DFT results

According to r2SCAN molecular dynamics, the Ge PKA in SiGe [F4̄3m] (struck atom bonded to 4 Si, 144 atoms per cell, 0 K, momentum transfer along [1 0.08 0.09], 55° off the direction to a bonded atom, Si lying 4.4 Å downrange at a lateral offset of 1.4 Å) has a max. PKA displacement (E_PKA = 6.91 eV) of 1.69 Å, a max. PKA displacement (E_PKA = 8.29 eV) of 2.09 Å, a max. PKA displacement (E_PKA = 9.95 eV) of 2.62 Å, a max. PKA displacement (E_PKA = 11.9 eV) of 3.13 Å, a max. PKA displacement (E_PKA = 14.3 eV) of 3.51 Å and a max. PKA displacement (E_PKA = 17.2 eV) of 3.76 Å. At the r2SCAN molecular dynamics level, the C PKA in carbon [Fd3̄m] (struck atom bonded to 4 C, 184 atoms per cell, 0 K, momentum transfer along [-1 -0.48 0.9], 16° off the direction to a bonded atom, C lying 1.5 Å downrange at a lateral offset of 0.4 Å) shows a max. PKA displacement (E_PKA = 51.4 eV) of 1.75 Å, a max. PKA displacement (E_PKA = 56.3 eV) of 2.23 Å and a max. PKA displacement (E_PKA = 61.6 eV) of 2.28 Å. At the r2SCAN molecular dynamics level, the Si PKA in silicon [Fd3̄m] (struck atom bonded to 4 Si, 144 atoms per cell, 0 K, momentum transfer along [0.69 1 -0.38], 54° off the direction to a bonded atom, Si lying 4.3 Å downrange at a lateral offset of 1.2 Å) shows a max. PKA displacement (E_PKA = 6.91 eV) of 2.18 Å, a max. PKA displacement (E_PKA = 8.29 eV) of 2.55 Å, a max. PKA displacement (E_PKA = 9.95 eV) of 3.02 Å, a max. PKA displacement (E_PKA = 10.9 eV) of 3.34 Å and a max. PKA displacement (E_PKA = 11.9 eV) of 5.02 Å. At the r2SCAN molecular dynamics level, the Si PKA in silicon carbide [P6₃mc] (primary knock-on atom with 4 bonds to C on one of the crystallographically distinct 4H sites, supercell of 192 atoms at 0 K, launched in the [0.83 -1 0.17 -0.06] direction, 51° from head-on to a bonded atom, along a line missing the carbon atom 3.6 Å ahead by 0.6 Å) shows a max. PKA displacement (E_PKA = 35.7 eV) of 2.47 Å, a max. PKA displacement (E_PKA = 42.8 eV) of 2.80 Å, a max. PKA displacement (E_PKA = 46.9 eV) of 3.11 Å and a max. PKA displacement (E_PKA = 51.4 eV) of 4.52 Å. According to r2SCAN molecular dynamics, the Ge PKA in germanium [Fd3̄m] (coordination 4 Ge, 144-atom box, 0 K, recoil angle ≈3° to [100] and 52° to a PKA-to-neighbor bond vector, impact parameter b = 1.9 Å for Ge 1.5 Å ahead) has a max. PKA displacement (E_PKA = 6.91 eV) of 1.67 Å, a max. PKA displacement (E_PKA = 8.29 eV) of 2.36 Å, a max. PKA displacement (E_PKA = 9.95 eV) of 3.05 Å, a max. PKA displacement (E_PKA = 11.9 eV) of 3.45 Å, a max. PKA displacement (E_PKA = 14.3 eV) of 3.79 Å and a max. PKA displacement (E_PKA = 15.7 eV) of 4.37 Å. At the r2SCAN molecular dynamics level, the O PKA in silicon dioxide (α-quartz type, PKA coordinated by 2 Si, 180-atom supercell, 0 K, recoil direction [1 -0.75 -0.25 0.2], 66° from the direction to a bonded neighbor, impact parameter 1.4 Å with the O atom 3.0 Å ahead) shows a max. PKA displacement (E_PKA = 11.9 eV) of 1.94 Å and a max. PKA displacement (E_PKA = 14.3 eV) of 2.26 Å. At the r2SCAN molecular dynamics level, the N PKA in silicon nitride (β-Si₃N₄ type, PKA site: off 3-fold axes, CN = 3 (Si), cell: 182 atoms, 0 K, PKA direction: [-0.17 0.03 0.14 1], angle to a PKA→neighbor bond vector = 56°, impact parameter b = 1.4 Å for Si at 1.0 Å along the recoil direction) shows a max. PKA displacement (E_PKA = 11.9 eV) of 2.11 Å, a max. PKA displacement (E_PKA = 14.3 eV) of 2.73 Å, a max. PKA displacement (E_PKA = 17.2 eV) of 3.09 Å, a max. PKA displacement (E_PKA = 18.8 eV) of 3.33 Å and a max. PKA displacement (E_PKA = 20.6 eV) of 4.92 Å. According to r2SCAN molecular dynamics, the O PKA in magnesia [Fm3̄m] (struck atom bonded to 6 Mg, 184 atoms per cell, 0 K, momentum transfer along [0.2 -0.44 1], 26° off the direction to a bonded atom, Mg lying 4.6 Å downrange at a lateral offset of 0.8 Å) has a max. PKA displacement (E_PKA = 11.9 eV) of 1.14 Å, a max. PKA displacement (E_PKA = 17.2 eV) of 1.43 Å, a max. PKA displacement (E_PKA = 20.6 eV) of 1.65 Å, a max. PKA displacement (E_PKA = 24.8 eV) of 2.00 Å, a max. PKA displacement (E_PKA = 29.7 eV) of 2.65 Å and a max. PKA displacement (E_PKA = 35.7 eV) of 3.53 Å. According to r2SCAN molecular dynamics, a recoiling O atom in HfO2 (monoclinic baddeleyite structure, axes a < b < c, β = 99°, bonded to 4 Hf, 192-atom cell at 0 K, kicked along [1 0.07 0.37], 61° from pointing at a bonded neighbour, on a line that passes 0.9 Å from the O atom 2.8 Å ahead) has a max. PKA displacement (E_PKA = 29.7 eV) of 3.89 Å.